DFT results

DFT (PBEsol) gives a (010) slab of Y6AsSe5 (space group #12) (12.1-Å-thick slab) a γ_surf of 0.95 J/m^2.
DFT (PBEsol) gives the (101) surface of VSn2 (space group I4/mcm) (4.1 Å film) a γ_surf of 0.96 J/m^2.
r2SCAN+D3(BJ) predicts that a (001) slab of AlSb (space group #136) (10.9-Å-thick slab) has a γ_surf of 0.65 J/m^2.
LAK gives the (11-20) surface of SnGeSeTe (space group R3m) (8.4 Å film) (remark: doubtful: it includes the strain energy of another functional's geometry) a γ_surf of 0.15 J/m^2.
HSE06 hybrid DFT gives a (0001) slab of Fe6Ga (space group #166) (11.4-Å-thick slab) (remark: doubtful: it includes the strain energy of another functional's geometry) a γ_surf of 2.53 J/m^2.
r2SCAN meta-GGA gives a (110) slab of Co2NiGa3 (space group #123) (3.9-Å-thick slab) a γ_surf of 1.30 J/m^2.
PET-OMat-S (machine-learned potential) predicts that a (010) slab of Ga2Al3As3Sb2 (space group #44) (8.3-Å-thick slab) has a γ_surf of 0.54 J/m^2.
DFT (PBEsol) gives the (110) surface of TaNb2Mo3 (space group P4/mmm) (9.0 Å film) a γ_surf of 2.90 J/m^2.
HSE06 hybrid DFT predicts that a (11-20) slab of Si5C3 (space group #156) (7.9-Å-thick slab) (remark: doubtful: it includes the strain energy of another functional's geometry) has a γ_surf of 1.46 J/m^2.
TM predicts that a (001) slab of YHfSb (space group #129) (8.1-Å-thick slab) has a γ_surf of 1.09 J/m^2.
r2SCAN meta-GGA predicts that a (10-10) slab of LaPtPdIn (space group #186) (12.0-Å-thick slab) has a γ_surf of 1.38 J/m^2.
r2SCAN+D3(BJ)-ATM predicts that a (10-10) slab of HfZr2 (space group #191) (12.9-Å-thick slab) has a γ_surf of 2.31 J/m^2.
SevenNet-0 (machine-learned potential) gives the (010) surface of Fe2C (space group Pbcm) (9.7 Å film) a γ_surf of 2.85 J/m^2.
HSE06 hybrid DFT gives the (010) surface of Cd3O2S (space group Cc) (11.3 Å film) a γ_surf of 0.53 J/m^2.
DFT (PBEsol) predicts that a (10-10) slab of Sc2Fe3Si (space group #194) (8.5-Å-thick slab) has a γ_surf of 2.34 J/m^2.
MACE-MPA-0 (machine-learned potential) predicts that a (110) slab of Zr5VRu4 (space group #123) (4.6-Å-thick slab) (remark: not the ground state) has a γ_surf of 1.71 J/m^2.
r2SCAN+SOC gives a (11-20) slab of La2SbSe (space group #166) (6.6-Å-thick slab) (remark: doubtful: it includes the strain energy of another functional's geometry) a γ_surf of 0.97 J/m^2.
PET-OMat-S (machine-learned potential) predicts that a (010) slab of lapieite (CuNiSbS3) (11.1-Å-thick slab) has a γ_surf of 0.50 J/m^2.
PET-OMat-S (machine-learned potential) gives a (100) slab of PtPdZn4 (space group #12) (16.2-Å-thick slab) a γ_surf of 0.81 J/m^2.
DFT (PBEsol) predicts that a (010) slab of BeZnTe2 (space group #8) (8.2-Å-thick slab) has a γ_surf of 0.39 J/m^2.
HSE06 hybrid DFT gives a (11-20) slab of V2IrC (space group #160) (4.2-Å-thick slab) (remark: doubtful: it includes the strain energy of another functional's geometry) a γ_surf of 3.34 J/m^2.
HSE06 hybrid DFT predicts that a (100) slab of Rb3NiO2 (space group #136) (9.3-Å-thick slab) (remark: doubtful: it includes the strain energy of another functional's geometry) has a γ_surf of 0.44 J/m^2.
r2SCAN+SOC predicts that a (111) slab of CuSn2 (space group #225) (11.1-Å-thick slab) has a γ_surf of 0.47 J/m^2.
HSE06 hybrid DFT gives a (001) slab of WNiSi (space group #62) (3.5-Å-thick slab) (remark: doubtful: it includes the strain energy of another functional's geometry) a γ_surf of 2.60 J/m^2.
SOGGA gives a (100) slab of Pd8Cu2In (space group #12) (19.8-Å-thick slab) (remark: doubtful: it includes the strain energy of another functional's geometry) a γ_surf of 2.02 J/m^2.
HSE06 hybrid DFT predicts that a (110) slab of Ru3Pt5 (space group #123) (9.6-Å-thick slab) (remark: doubtful: it includes the strain energy of another functional's geometry) has a γ_surf of 2.50 J/m^2.
SG4 predicts that a (001) slab of Ti2Pt3 (space group #63) (9.2-Å-thick slab) (remark: doubtful: it includes the strain energy of another functional's geometry) has a γ_surf of 1.84 J/m^2.
DFT (PBEsol) gives a (101) slab of Fe3Pt2 (space group #139) (7.9-Å-thick slab) a γ_surf of 2.39 J/m^2.
DFT-LDA predicts that the (001) surface of YNi4As2 (space group P42/mnm) (9.3 Å film) (remark: doubtful: it includes the strain energy of another functional's geometry) has a γ_surf of 1.89 J/m^2.
PET-OMat-S (machine-learned potential) gives a (100) slab of HfWO4 (space group #129) (5.3-Å-thick slab) (remark: doubtful: the cells may differ in a second way, such as a distortion that only some of them made, so their differences needn't come from the stated change) a γ_surf of 1.72 J/m^2.
MACE-MPA-0 (machine-learned potential) gives a (010) slab of Zr6N5O (space group #12) (9.7-Å-thick slab) a γ_surf of 2.50 J/m^2.
HSE03 predicts that the (11-20) surface of RbPdF6 (space group R-3m) (11.6 Å film) (remark: doubtful: it includes the strain energy of another functional's geometry) has a γ_surf of 0.04 J/m^2.